Calculated properties

compound & symmetry & theory & remark & result \\
\hline
RbMgBO3 & P21/c & hybrid DFT (HSE06) & - & calculated band-gap energy 5.84 eV \\
Zn12As7Te2(10-1) & #1 & DFT (r2SCAN) & perhaps lowered by a distortion & surface formation energy 0.40 J/m2 \\